First-principles data

Compound  Symmetry  Case  Method  c-axis lattice thermal conductivity at room temperature from the Boltzmann transport equation with r2SCAN [W/mK]
Ga4GeSb2Se  I-4, no. 82  temperature: 300  DFT-r2SCAN  8.91
Y3CoO6  R-3, no. 148  temperature: 300, grain: 20  DFT-r2SCAN  9.27